Computed values

## α-cristobalite SiO₂(101) with a single-silanol density of 4.9 nm⁻², band of the Si-O stretch of O bonded to Hf and Si (mixed with the C-C stretch of CH3 bonded to C; one mode per cell) at the reacting site after the step O-H* + Hf(NEt2)4 → O-Hf(NEt2)3* + HNEt2, cell covering 1.6 square nanometres
rev-vdW-DF2 results
remark: such values missed their lab check in r2SCAN+rVV10; the product may have lower forms
harmonic frequency: 1034 cm^-1